Computed values

compound  symmetry  case  experiment  method  result
C4H4N8O2  P21/c  at 1.5 GPa  -  rVV10  minimum optical phonon frequency ω_min at the Γ point (imaginary modes negative) 59.18 1/cm
In2AsP  P4/mmm  +1.5% shear strain between [001] and [110]  -  HSE  density of states N(E) averaged over approximately EF ± 0.2 eV 0.428 states/eV per atom
Pt4Cd3Al  I4/mmm  on the lattice of Pt4Zn3Al  -  GGA-PBEsol  density of states N(E) averaged over approximately EF ± 0.2 eV 0.212 states/eV per atom; GH 102.0 GPa; isotropic Young's modulus in the Voigt–Reuss–Hill (VRH) scheme 278.4 GPa; elastic constant C11 443.3 GPa; elastic constant C12 257.6 GPa; elastic constant C13 315.8 GPa
WMoPAs3  Cm  -  -  GGA-PBEsol  density of states N(E) averaged over approximately EF ± 0.2 eV 0.310 states/eV per atom
PdPtLiZn  I4/mmm  -  -  HSE  K0 123 GPa
V2Al  I4/mcm  -  -  PET-OMat-S (machine-learned potential)  formation enthalpy 0.07 eV/atom
Ta6FeC3S6  C2/m  -  -  MACE-MPA-0 (machine-learned potential)  mean atomic volume 14.6 A^3/atom
NbMoWSSe5  Cm  +3.6% biaxial strain in the (001) plane, other dimensions held  -  GFN1-xTB (tight binding)  theoretical VBM–CBM gap 0.00 eV
Hf5Ge3  P63/mcm  -1.5% biaxial strain in the (0001) plane  unstrained Hf5Ge3 (hexagonal, P63/mcm): a = 7.88, c = 5.53 Å  r²SCAN  cell length a 7.824 angstrom; lattice parameter c 5.562 angstrom; density 12.51 g/cc; mean distance to the closest neighbouring atom 2.707 angstrom; shortest bond length from Ge to its first coordination sphere 2.682 angstrom; longest Ge bond length in the first coordination shell 3.268 angstrom
In2AlSe4  I-4  -0.75% biaxial strain in the (001) plane  -  PET-OMat-S (machine-learned potential)  E_strain 0.274 meV/atom; avg. in-plane stress (+ = tension) -0.202 GPa
Tl2PbMo2O8  R-3m  -  -  GGA-PBEsol  formation enthalpy -1.67 eV/atom
Al3B3N3P2As  P1  -  -  PET-OMat-S (machine-learned potential)  GH 75.02 GPa; isotropic Young's modulus in the Voigt–Reuss–Hill (VRH) scheme 190.1 GPa; isotropic Poisson ratio (VRH) 0.267; polycrystalline longitudinal sound velocity 8.388 km s⁻¹; shear sound speed (polycrystalline) 4.728 km s⁻¹; Debye characteristic temperature from elastic data 683.0 K
Nd2CuO4  I4/mmm  at 1.5 GPa  -  r2SCAN-L  net magnetization 0.82 μB per atom
LiGaTe2  I4/mcm  -  -  vdW-DF-cx  formation enthalpy -0.56 eV/atom
Heusler Ni2CuSn  -  +1.5% shear strain between [110] and [001]  -  HSE  theoretical VBM–CBM gap 0.00 eV
La2Au6Zn  P-3m1  -  -  HSE  mean atomic volume 21.8 A^3/atom